DFT results

## amorphous In-Zn oxide (In:Zn = 1:3), O atom (bonded to 1 In and 3 Zn; 2.95 Å from the defect) at interstitial H (charge -1; as H on metal; nearest metals Zn at 1.6 Å, Zn at 1.7 Å, Zn at 2.7 Å, In at 2.9 Å and Zn at 3.2 Å)
r2SCAN results
remark: not checked against measurements; a learned potential made the glass; usually not the lowest form at this charge; includes a lasting rearrangement of the glass; without the cell's charged background, about 0.2 eV higher per unit of positive charge; with the core hole its sign may differ
initial-state contribution to the O 1s binding energy shift from the average over O atoms in the defect-free film: 0.06 eV
initial-state oxygen 1s core-electron binding energy minus that of the same atom without the defect: 0.21 eV

## Al8SbAs7 (F-43m), C on As's site, an ordered alloy, on the 24g site with 4 Al neighbours at a mean 2.47 Å
DD-RSH-CAM + a hydrogenic model with r²SCAN's band mass results
remark: this method missed its lab check
(1-/0) charge transition level above the VBM: 0.08 eV
(1-/0) charge transition level below the CBM: 1.70 eV

## short-circuited Rh(111)/Hf0.5Zr0.5O2(111)/Rh(111) capacitor with the film in the ferroelectric Pca2_1 phase, 6 cation planes thick, ordered alloy, fcc Rh strained to fit the film, abrupt single-domain model, polarization counted from cubic fluorite, with 1 O added for each outermost cation at its top interface, at the bottom electrode
RPBE on r²SCAN+rVV10 geometries results
remark: the same calculation in r2SCAN+rVV10 missed its lab check; includes any change in the interface's bonding
n-type Schottky barrier for P away from the electrode relative to P toward it: 0.02 eV

## gallium(III) nitride, Be_i-Li_Ga pair, net spin 1 μB at charge +1 and 0 μB at charge 0
DD-r²SCAN + one-dimensional multiphonon theory with HSE06 coupling results
remark: it has rearranged away from the named sites; the same atoms are lower as another defect; from an extrapolated curve; near or past the s-wave limit, so it only shows fast capture; such values missed their lab check badly, and real capture can be far faster
hole capture cross-section σ_p at 300 K via direct multiphonon emission, defect charge q = 0 before capture: 6.5e-14 cm²

## a 2-atom Cu cluster on bare monoclinic WO3(001), lowest form found, unreacted with the surface
PBEsol results
remark: the same calculation in r2SCAN+rVV10 missed its lab check
average adatom–adatom binding energy per atom of the cluster, isolated-adatom reference (positive = attractive): -0.42 eV
single-atom removal energy, referenced to an isolated adatom on the surface: -0.85 eV
E/atom above the bulk metal: 0.97 eV
per-atom atomization energy of the supported cluster, to free atoms and the bare surface: 3.11 eV

## Ru(0001)-p(2×2)-O (θ = 1/4, hcp sites), C atom (bonded to O and 2 C; one of 2 alike) of intact adsorbed 2,2,6,6-tetramethyl-3,5-heptanedione (enol), coverage 0.57 per nm²
r²SCAN on r²SCAN+rVV10 geometries results
atoms-in-molecules (AIM) charge on C in the ground state: 0.80 e
QTAIM charge of C in the presence of the core hole, including the hole's charge: -0.37 e
screening electrons gained by the adsorbate with the core hole (Bader count, which overstates charge transfer): 0.97

## amorphous In-Ga-Zn-O (In:Ga:Zn = 1:3:2), O atom (bonded to 2 Ga and 1 Zn; 3.87 Å from the defect) at an O vacancy (charge +2; the missing O was bonded to 3 Ga; nearest metals Ga at 1.9 Å, Ga at 2.1 Å, Ga at 2.4 Å, Ga at 3.3 Å and Ga at 3.3 Å)
r2SCAN results
remark: such values missed their lab check; a learned potential made the glass; includes a lasting rearrangement of the glass
NQCC C_Q for ¹⁷O: 5.53 MHz
η_Q: 0.42

## F-covered Ir(100) at a coverage of 27.2 F atoms/nm², starting from the clean surface, removal of one surface atom as IrF6(g), 1.18 nm² cell
rev-vdW-DF2//r²SCAN+rVV10 results
remark: not checked against measurements; a rebuilt layer, which a real surface needn't reach; an upper bound
lowest removal energy found among the sites, with any ligands supplied by the surface: 1.41 eV

## polar orthorhombic hafnium dioxide (Pca21), Y_Hf-Y_Hf pair, charge -1, spin 1/2, about C1 symmetry, nucleus: O with 2 Hf at 2.05 to 2.09 Å and 2 Y at 2.19 to 3.02 Å, 2.67 Å from the atom with the most spin
HSE06 results
remark: this charge is never the stable one; the electron may be partly the host's own
¹⁷O A-tensor eigenvalue of smallest magnitude: -0.04 MHz
¹⁷O principal hyperfine coupling constant (middle by magnitude): 0.27 MHz
¹⁷O HFC principal value A_ii (greatest in magnitude): -27.5 MHz
core correction A_1c to the ¹⁷O Fermi-contact hyperfine coupling: 7.67 MHz

## Al2SbAs (P-4m2), interstitial F, an ordered alloy, with the pure elements as reservoirs
rev-vdW-DF2 with HSE06 band edges results
remark: a lower state may be missing; not checked against measurements
formation energy for E_F in the middle of the band gap: -3.30 eV
defect charge state q (E_F at midgap): -1 e

## the reaction H2* → 2 H* on Si-terminated tetragonal WSi2(112) precovered with 8.0 Cl per nm², 1.24 nm² cell
harmonic transition-state theory on RPBE//rev-vdW-DF2 results
remark: the layer has a lower arrangement that the search missed; the surface itself rearranges; may include a further rebuilding of the surface; the saddle is mainly another motion than the bond's breaking
log₁₀ of the reaction probability per gas-surface collision at 300 °C, without blocking by the layer: -10.5

## α-quartz silicon dioxide, Sn_Si-Mg_Si pair, charge -1, spin 1/2, about C1 symmetry, nucleus: O with 2 Si at 1.61 to 1.63 Å, 4.64 Å from the atom with the most spin
DD-PBE0 on HSE06 geometries results
remark: HSE06, which gave the structure, may spread the hole too far
¹⁷O Fermi contact term: -1.52 MHz
electron–nuclear dipolar coupling constant T for ¹⁷O (A∥ = A_iso + 2T): -2.37 MHz
¹⁷O quadrupole coupling constant: -5.43 MHz
Voronoi spin population of the atom: 0.011 electrons